{"formula": "intermetallic NbCoNiCu", "sg": "Pmmm", "xc": "DFT (LDA)", "E_form [eV per atom]": -0.04}
{"formula": "Cr2Hf2C3", "sg": "R3m", "xc": "PET-OMat-S (machine-learned potential)", "E_form [eV per atom]": -0.38}
{"formula": "Li2HgGeS3Se", "sg": "Cc", "xc": "hybrid DFT (HSE06)", "E_form [eV per atom]": -0.79}
{"formula": "intermetallic Hf2V3Co", "sg": "R-3m", "xc": "DFT (r2SCAN)", "E_form [eV per atom]": -0.16}
{"formula": "Ba2Zn2AsSbF2", "sg": "P4mm", "xc": "DFT (r2SCAN)", "E_form [eV per atom]": -2.04}
{"formula": "scandium gallium nitride ScGaN2", "sg": "Cm", "xc": "MACE-MPA-0 (machine-learned potential)", "remark": "doubtful: it relaxed to a cell whose proportions differ from the given one's by over 8%", "E_form [eV per atom]": -0.97}
{"formula": "Si6S5", "sg": "C2/m", "xc": "hybrid DFT (HSE06)", "remark": "doubtful: it includes the strain energy of another functional's geometry", "E_form [eV per atom]": 0.14}
{"formula": "Lu6P3As2Bi", "sg": "C2/m", "xc": "DFT (r2SCAN)", "E_form [eV per atom]": -1.58}
{"formula": "ScNaS2O8", "sg": "C2/m", "xc": "DFT (PBEsol)", "E_form [eV per atom]": -2.12}
{"formula": "IrNi12Ga3", "sg": "P4/mmm", "xc": "SevenNet-0 (machine-learned potential)", "E_form [eV per atom]": -0.22}
{"formula": "C6Cl2N2S4", "sg": "P21/c", "xc": "rVV10", "E_form [eV per atom]": 0.06}
{"formula": "intermetallic GdNiBi2", "sg": "P4/nmm", "xc": "DFT (PBEsol)", "E_form [eV per atom]": -0.54}